formula & space group & method & formation enthalpy [eV/atom] \\
\hline
Cs$_{2}$NbO$_{6}$Ta & P4/mmm & DFT (r2SCAN) & -2.55 \\
NbTa & Cmmm & DFT (LDA) & 0.00 \\
As$_{2}$NiTi$_{5}$ & I4/mcm & DFT (PBE) & -0.70 \\
Al$_{2}$InO$_{6}$Sc & R3 & MACE-MPA-0+D3(BJ) (machine-learned potential) & -2.98 \\
GaLa$_{2}$O$_{6}$Sc & P4/mmm & MACE-MPA-0 (machine-learned potential) & -3.13 \\
H$_{2}$K$_{5}$P & P4/mmm & PBE+D3(BJ) & -0.17 \\
AgCuGa$_{2}$O$_{4}$ & P$\bar{6}$m2 & DFT (PBEsol) & -1.34 \\
BCIn & P$\bar{6}$m2 & DFT (r2SCAN) & 0.38 \\